First-principles data

r2SCAN + transition-state theory with a kT/h prefactor predicts that an O dangling bond (backed by one Si) near the interface of SiO2 on Si0.75Ge0.25(001) strained to Si (5.3 Å into the amorphous SiO2 from interface 1, total charge 0, reaction: O-H + H′2 → O-H′ + HH′) (remark: one path at one site in one model; the products have a lower arrangement; the same calculation in HSE06 missed its lab check) has a decadic logarithm of the ZPVE-corrected rate constant of the reverse reaction in s⁻¹ at 125 °C of -22.2 and a decadic logarithm of the ZPVE-corrected rate constant of the reverse reaction in s⁻¹ at 400 °C of -7.6. r2SCAN + transition-state theory with a kT/h prefactor predicts that a Si dangling bond (backed by three Si, a centre of the Pb family) near the interface of SiO2/Si(110) (0.7 Å into the Si from interface 2, total charge 0, reaction: Si• + HF → Si-F + H) (remark: one path at one site in one model; the released atom ends up bonded, not free; an end point may not be fully relaxed; more than one step, with one saddle converged; not checked against measurements) has a decadic logarithm of the ZPVE-corrected rate constant of the reverse reaction in s⁻¹ at 125 °C of 1.1 and a decadic logarithm of the ZPVE-corrected rate constant of the reverse reaction in s⁻¹ at 400 °C of 6.2. LC-ωPBE + transition-state theory with a kT/h prefactor gives a Si dangling bond (backed by two Si and one O) near the interface of HfSiO4 on Si(001) (0.6 Å into the Si from interface 2, the lower (001) face of Si against HfSiO4, total charge 0, reaction: Si• + H2O → Si-OH + H) (remark: one path at one site in one model; the bonds that change differ from those named; the released atom ends up bonded, not free; the products have a lower arrangement; not checked against measurements) a decadic logarithm of the ZPVE-corrected rate constant of the reverse reaction in s⁻¹ at 125 °C of 2.5 and a decadic logarithm of the ZPVE-corrected rate constant of the reverse reaction in s⁻¹ at 400 °C of 7.0. HISS + transition-state theory with a kT/h prefactor predicts that an O_3≡Si• defect near the interface of SiO2 on the polar faces of 4H-SiC (4.6 Å into the amorphous SiO2 from interface 1, the Si face, (0001), of 4H-SiC against SiO2, total charge 0, reaction: Si-Cl + H2O → Si-OH + HCl) (remark: one path at one site in one model; the bonds that change differ from those named; an end point may not be fully relaxed; the path dips below its end; the products have a lower arrangement; not checked against measurements) has a decadic logarithm of the ZPVE-corrected rate constant of the reverse reaction in s⁻¹ at 125 °C of -5.9 and a decadic logarithm of the ZPVE-corrected rate constant of the reverse reaction in s⁻¹ at 400 °C of 2.0. RPBE + transition-state theory with a kT/h prefactor predicts that an N(Si)2 dangling-bond defect near the interfaces of Si3N4 with the polar faces of GaN (2.7 Å into the amorphous Si3N4 from interface 1, the Ga face, (0001), of GaN against Si3N4, total charge 0, reaction: N-H + H′2 → N-H′ + HH′) (remark: one path at one site in one model; the bonds that change differ from those named; more than one step, with one saddle converged; not checked against measurements) has a decadic logarithm of the ZPVE-corrected rate constant of the reverse reaction in s⁻¹ at 125 °C of -3.4 and a decadic logarithm of the ZPVE-corrected rate constant of the reverse reaction in s⁻¹ at 400 °C of 3.5. HISS + transition-state theory with a kT/h prefactor gives oxygen vacancy near the a-SiO2/a-InGaZnO4 interface (model 2) (1.8 Å into the amorphous SiO2 from interface 1, total charge 0, reaction: Si-Si + HF → Si-F + H-Si) (remark: one path at one site in one model; may include a change elsewhere in the stack; not checked against measurements) a decadic logarithm of the ZPVE-corrected rate constant of the reverse reaction in s⁻¹ at 125 °C of -40.2 and a decadic logarithm of the ZPVE-corrected rate constant of the reverse reaction in s⁻¹ at 400 °C of -18.3. r2SCAN + transition-state theory with a kT/h prefactor predicts that a Ge dangling bond bonded to two O atoms and one Ge atom near the interface between GeO2 and Ge(001) in model 2 (1.1 Å into the amorphous GeO2 from interface 1, total charge 0, reaction: Ge• + HF → Ge-F + H) (remark: one path at one site in one model; a route with other bond changes is lower; an end point may not be fully relaxed; more than one step, with one saddle converged; not checked against measurements) has a decadic logarithm of the ZPVE-corrected rate constant of the reverse reaction in s⁻¹ at 125 °C of 5.1 and a decadic logarithm of the ZPVE-corrected rate constant of the reverse reaction in s⁻¹ at 400 °C of 8.5. r2SCAN + transition-state theory with a kT/h prefactor predicts that a regular Si-O bond near the interface of HfO2/SiO2 on Si0.75Ge0.25(001) strained to Si (0.5 Å into the amorphous SiO2 from interface 1, the upper (001) face of Si0.75Ge0.25 against SiO2, total charge 0, reaction: Si-O + NH3 → Si-NH2 + H-O) (remark: one path at one site in one model; the products have a lower arrangement; not checked against measurements) has a decadic logarithm of the ZPVE-corrected rate constant of the reverse reaction in s⁻¹ at 125 °C of 8.9 and a decadic logarithm of the ZPVE-corrected rate constant of the reverse reaction in s⁻¹ at 400 °C of 10.7.